Formula & System & Method & Remark & Result \\
\hline
β-Si$_{3}$N$_{4}$(0001) slab with surface densities of 6.0 nm⁻² for Cl and 6.0 nm⁻² for NH & reaction N-H* + HfCl4 → N-HfCl3* + HCl, 1.50 nm² supercell & HSE06-D3(BJ)//r²SCAN+rVV10 & not checked against measurements & energy change of reaction from isolated reactants to adsorbed products 1.47 eV; reaction energy from the separated reactants to the separated products 1.65 eV; ΔE$_{des}$ (gaseous product) 0.18 eV \\
bare Ru(0001) surface & reaction AlHMe2 → AlCH3* + H* + CH3* (in which further bonds part too; AlHMe2 = hydridodimethylaluminium), 1.01 nm² supercell & rev-vdW-DF2//r²SCAN+rVV10 & not checked against measurements & energy change from isolated reactants to adsorbed products, surface annealed -3.40 eV \\
non-crystalline SiO$_{2}$ with 4.1 surface OH groups per square nanometer & reaction O-H* + Mo(MeCp)(CO)2(NO) → O-Mo(CO)2(NO)* + MeCpH (Mo(MeCp)(CO)2(NO) = dicarbonyl(methylcyclopentadienyl)(nitrosyl)molybdenum) at a full inhibitor layer of (dimethylamino)trimethylsilane (bound by SiMe3(NMe2) + H* → SiC3H9* + C2H7N; 2.8 per nm²), 1.45 nm² supercell & rev-vdW-DF2//r²SCAN+rVV10 & not checked against measurements; one patch of a glass that a learned potential made; the slab has a lower form & energy change of reaction from isolated reactants to adsorbed products 1.50 eV; reaction energy from the separated reactants to the separated products 1.27 eV \\
a-HfO$_{2}$ with 6.7 F/nm² & reaction Hf(MeCp)2Me(OMe) → Hf(MeCp)2(OMe)* + Me* (Hf(MeCp)2Me(OMe) = methoxo(methyl)bis(methylcyclopentadienyl)hafnium), 1.19 nm² supercell & rev-vdW-DF2//r²SCAN+rVV10 & not checked against measurements; one patch of a glass that a learned potential made; the slab has a lower form & energy change from isolated reactants to adsorbed products, surface annealed -1.14 eV \\
bare Rh(111) & reaction HfCl4 → HfCl3* + Cl* at a full inhibitor layer of (dimethylamino)trimethylsilane (bound by SiMe3(NMe2) → SiC5H14N* + ½ H2; 2.0 per nm²), 0.99 nm² cell & rev-vdW-DF2//r²SCAN+rVV10 & not checked against measurements; its electronic state is in doubt; r2SCAN+rVV10's magnetism here may be an artefact; the inhibitors move aside, over an unknown barrier & energy change of reaction from isolated reactants to adsorbed products -1.16 eV \\
native oxide of tungsten, modeled as amorphous WO$_{3}$ with 4.1 OH per nm² & reaction O-H* + MoO2Cl2 → O-MoO2Cl* + HCl at a full inhibitor layer of trimethoxy(propyl)silane (bound by Si(nPr)(OMe)3 + H* → SiC5H13O2* + CH4O; 2.0 per nm²), less one molecule per cell,, 1.46 nm² supercell & HSE06-D3(BJ)//r²SCAN+rVV10 & not checked against measurements; one patch of a glass that a learned potential made & energy change of reaction from isolated reactants to adsorbed products -0.58 eV \\
amorphous MoO3 with 4.1 OH per nm² (a model of molybdenum's native oxide), carrying the product of O-H* + MoCl5 → O-MoCl4* + HCl (with that O pulled off the surface) & reaction MoOCl4* + H2 → MoHOCl3* + HCl, 1.46 nm² supercell & r²SCAN+rVV10 & not checked against measurements; one patch of a glass that a learned potential made; the precursor's own reaction is doubtful & reaction energy from the separated reactants to the separated products 0.82 eV \\
uncovered cubic TaN(100) in a distorted form & reaction EtOH → OEt* + H* (by O-H scission, on the surface's metal atoms; EtOH = ethanol), 1.54 nm² supercell & RPBE//r²SCAN+rVV10 & not checked against measurements; a structure isn't fully relaxed; its electronic state is in doubt; the ideal slab's distortion is peculiar to this cell & energy change of reaction from isolated reactants to adsorbed products -1.46 eV \\
bare Cu(111) surface & reaction Ru(acac)2(CO)2 → Ru(acac)(CO)2* + acac* (Ru(acac)2(CO)2 = bis(acetylacetonato)dicarbonylruthenium) at a full inhibitor layer of aniline (bound by aniline → C6H6N* + ½ H2; 5.4 per nm²), less one molecule per cell,, 1.48 nm² supercell & rev-vdW-DF2//r²SCAN+rVV10 & not checked against measurements; a product has no bond to the surface, and might desorb; a surface atom is drawn up, over an unknown barrier; the inhibitors move aside, over an unknown barrier & energy change of reaction from isolated reactants to adsorbed products 1.47 eV \\
hydroxylated hexagonal La$_{2}$O$_{3}$(0001) (10.0 OH/nm²) & reaction C6H6N* + H* → aniline at a full inhibitor layer of aniline (bound by aniline + OH* → C6H6N* + H2O; 3.3 per nm²), 1.20 nm² supercell & rev-vdW-DF2//r²SCAN+rVV10 & r2SCAN+rVV10 missed its lab check on layers' densities and losses; other bonds change too; the slab has a lower form; the surface has many forms, and lower ones may exist & energy change of reaction, with the gaseous product released from the surface 1.20 eV; ΔE$_{des}$ (gaseous product) 0.83 eV \\
bare W(110) surface & reaction Mo(cht)(CO)3 → C10H7MoO3* + H* (by C-H scission; Mo(cht)(CO)3 = tricarbonyl(cycloheptatriene)molybdenum) at a full inhibitor layer of aniline (bound by aniline → C6H6N* + ½ H2; 2.7 per nm²), 1.48 nm² supercell & rev-vdW-DF2//r²SCAN+rVV10 & not checked against measurements & energy change of reaction from isolated reactants to adsorbed products 0.20 eV \\
clean (111) face of CoSi$_{2}$ exposing a Si-Co-Si triple layer & reaction [C4H9S]* + HfCl4 → Cl* + [C4H9S]HfCl3 at a full inhibitor layer of butanethiol (bound by BuSH → C4H9S* + H*; 3.6 per nm²), 1.10 nm² supercell & optB88-vdW//r²SCAN+rVV10 & not checked against measurements & reaction energy from the separated reactants to the separated products 0.78 eV \\
F-terminated TiN(111) (a full F monolayer on the sites of the next N layer) & reaction F* + Hf(NEtMe)4 → NEtMe* + HfF(NEtMe)3 (Hf(NEtMe)4 = tetrakis(ethylmethylamido)hafnium), 0.93 nm² supercell & r²SCAN+rVV10 & not checked against measurements & energy change of reaction from isolated reactants to adsorbed products -0.39 eV; reaction energy from the separated reactants to the separated products 0.41 eV; ΔE$_{des}$ (gaseous product) 0.80 eV \\
Si$_{0.5}$Ge$_{0.5}$(100)-(2×1) slab with one H adsorbed on each atom of the surface dimers & reaction Ge-H* + SiH3Cl → Ge-Cl* + SiH4, 1.22 nm² supercell & r²SCAN+rVV10 & not checked against measurements; one random arrangement of the alloy & energy change of reaction from isolated reactants to adsorbed products -0.07 eV; reaction energy from the separated reactants to the separated products 0.09 eV; ΔE$_{des}$ (gaseous product) 0.16 eV \\
GaN(0001) with 75% of the surface Ga atoms bearing OH and 25% bearing H$_{2}$O & reaction O-H* + MoF6 → O-MoF5* + HF, 1.05 nm² supercell & r²SCAN+rVV10 & not checked against measurements; the polar slab has an unscreened field; the slab has a lower form & energy change of reaction from isolated reactants to adsorbed products -1.32 eV; reaction energy from the separated reactants to the separated products -0.41 eV; net reaction energy with reactants and products at infinite separation and the surface annealed -0.82 eV; ΔE$_{des}$ (gaseous product) 0.91 eV \\
disordered RuO2 layer on Ru(0001), with 3.8 OH per nm² (a model of ruthenium's native oxide) & reaction C3H9Si* + H2O → C3H10OSi + H* at a full inhibitor layer of (dimethylamino)trimethylsilane (bound by SiMe3(NMe2) + H* → SiC3H9* + C2H7N; 2.5 per nm²), 1.57 nm² cell & RPBE//r²SCAN+rVV10 & r2SCAN+rVV10 missed its lab check on layers' densities and losses; its electronic state is in doubt; one patch of a glass that a learned potential made & energy change of reaction from isolated reactants to adsorbed products 0.04 eV; reaction energy from the separated reactants to the separated products -0.66 eV; ΔE$_{des}$ (gaseous product) -0.70 eV \\